Simulation summary

Q: What does PET-OMat-S (machine-learned potential) give for a W$_{3}$Ag(111) slab in Pm$\bar{3}$m (4.6 Å film)?
A: The surface energy is 2.1 J/m2.

Task: estimate the GGA-PBE result for the (11-20) surface of SrAlGeH in P3m1 (6.4 Å film) (remark: doubtful: it includes the strain energy of another functional's geometry).
Answer: surface energy 0.9 J/m2

Task: estimate the GGA-PBEsol result for a B2 cobalt aluminide(110) slab (12.0 Å film).
Answer: surface energy 2.4 J/m2

Task: estimate the GGA-PBEsol result for an YMnAl(100) slab in P4/nmm (8.4 Å film).
Answer: surface energy 1.5 J/m2

Task: estimate the PW91 result for a monoclinic trinickel tetraselenide(001) slab (10.5 Å film).
Answer: surface energy 1.0 J/m2

Q: What does PET-OMat-S (machine-learned potential) give for a FeNiB$_{2}$(100) slab in Pmn2$_{1}$ (9.2 Å film)?
A: The surface energy is 2.8 J/m2.

Task: estimate the DFT-LDA result for the (0001) surface of In2S3 in R-3c (8.7 Å film).
Answer: surface energy 0.2 J/m2

Q: What does revPBE give for a PtIrSi$_{2}$(100) slab in Pmn2$_{1}$ (5.3 Å film) (remark: doubtful: it includes the strain energy of another functional's geometry)?
A: The surface energy is 1.9 J/m2.

Task: estimate the CHGNet 0.3.0 (machine-learned potential) result for a tungsten diphosphide(110) slab in C2/m (5.8 Å film).
Answer: surface energy 0.4 J/m2

Task: estimate the WC result for a ZnBi$_{2}$O$_{6}$(001) slab in P4$_{2}$/mnm (5.0 Å film) (remark: doubtful: it includes the strain energy of another functional's geometry).
Answer: surface energy 1.9 J/m2

Task: estimate the PET-OMat-S (machine-learned potential) result for the (100) surface of ZrTiGeSi3 in C2 (4.4 Å film).
Answer: surface energy 1.3 J/m2

Task: estimate the GGA-PBE result for a LuYO$_{3}$(11$\bar{2}$0) slab in P3m1 (5.4 Å film).
Answer: surface energy 1.5 J/m2

Task: estimate the PET-OMAD-S (machine-learned potential) result for the (010) surface of AuSe in C2/m (5.6 Å film).
Answer: surface energy 0.8 J/m2

Task: estimate the DFT-LDA result for a titanium monosilicide(100) slab in Cmmm (9.1 Å film) (remark: doubtful: it includes the strain energy of another functional's geometry).
Answer: surface energy 2.0 J/m2

Task: estimate the GGA-PBEsol result for a palladium diantimonide(111) slab in Pa$\bar{3}$ (11.2 Å film).
Answer: surface energy 1.0 J/m2

Task: estimate the SevenNet-l3i5 (machine-learned potential) result for a Li$_{2}$TaNbO$_{6}$(11$\bar{2}$0) slab in R$\bar{3}$ (5.2 Å film) (remark: doubtful: the cells may differ in a second way, such as a distortion that only some of them made, so their differences needn't come from the stated change).
Answer: surface energy 0.7 J/m2

Task: estimate the DFT-LDA result for an orthorhombic nickel monosilicide(001) slab in Pnma (11.2 Å film) (remark: doubtful: it includes the strain energy of another functional's geometry).
Answer: surface energy 2.2 J/m2

Task: estimate the PET-MAD-S 1.6 (machine-learned potential) result for a Cd$_{2}$PI(11$\bar{2}$0) slab in R3m (4.3 Å film).
Answer: surface energy 0.2 J/m2

Task: estimate the SevenNet-l3i5 (machine-learned potential) result for a PdNiGe$_{2}$(010) slab in Pmc2$_{1}$ (12.0 Å film).
Answer: surface energy 1.4 J/m2

Q: What does DFT-LDA give for a CoNiSi$_{4}$(11$\bar{2}$0) slab in R$\bar{3}$m (3.8 Å film) (remark: doubtful: it includes the strain energy of another functional's geometry)?
A: The surface energy is 1.9 J/m2.

Q: What does GGA-PBEsol give for a TiMoRe$_{2}$(110) slab in Fm$\bar{3}$m (8.8 Å film) (remark: doubtful: it includes the strain energy of another functional's geometry)?
A: The surface energy is 3.5 J/m2.

Task: estimate the PET-OMat-S (machine-learned potential) result for an ordered Mo$_{0.5}$W$_{0.5}$Si$_{2}$(100) slab in Cmmm (6.8 Å film).
Answer: surface energy 2.1 J/m2

Task: estimate the optB88-vdW result for a copper diselenide(100) slab in Pnnm (5.0 Å film) (remark: doubtful: it includes the strain energy of another functional's geometry).
Answer: surface energy 0.5 J/m2

Task: estimate the GGA-PBE result for a wurtzite cadmium sulfide(11$\bar{2}$0) slab in P6$_{3}$mc (8.4 Å film).
Answer: surface energy 0.3 J/m2